First-principles data

We ran transition-state theory on r2SCAN+rVV10 on tricarbonyl(2,3-dimethylbutadiene)ruthenium adsorbed on bare amorphous HfO2 (1.19 nm² cell, gas at 10 Pa) (remark: one patch of a glass that a learned potential made) and found that its log10 of the equilibrium fractional coverage by the intact molecule at 250 °C, ignoring reactions is -2.5.